First-principles data

r²SCAN+rVV10 predicts that the reaction Ru(dmpd)* + H2 → RuH* + Hdmpd on amorphous WO3 with 4.1 OH per nm² (a model of tungsten's native oxide), carrying the product of O-H* + Ru(dmpd)2 → O-Ru(dmpd)* + Hdmpd (slab cell with a surface area of 1.46 nm²) (remark: one patch of a glass that a learned potential made; the precursor's own reaction is doubtful) has a dTS(H–C) of the bond formed in the reaction of 1.63 Å, a dTS(Ru–H) of the bond formed in the reaction of 1.61 Å, a H-H separation in the transition state, bond broken in the reaction of 1.71 Å, a smallest of the 5 scissile ruthenium–carbon bond distances at the transition state of 2.14 Å, a longest ruthenium–carbon distance in the transition state among the 5 such bonds broken in the reaction of 2.27 Å and a lower bound on the imaginary frequency of the transition state of 593 cm-1.